Simulation summary

We ran harmonic transition-state theory on r2SCAN+rVV10//rev-vdW-DF2 on the reaction Si2Cl6* → 2 SiCl3* on Si-terminated NbSi2(10-12) precovered with 5.2 I per nm² (1.53 nm² cell) (remark: the same calculation in rev-vdW-DF2 missed its lab check on clean surfaces' barriers; only an estimate, as no saddle converged; may be too fast, as any rise to the separated fragments isn't counted) and found that its lg(k_fwd/s⁻¹) at 200 °C is -6.4, its lg(k_fwd/s⁻¹) at 300 °C is -3.2, its lg(k_fwd/s⁻¹) at 400 °C is -0.9 and its log10 of the probability of reaction per impinging gas molecule at 300 °C, provided the layer does not block it is -15.2.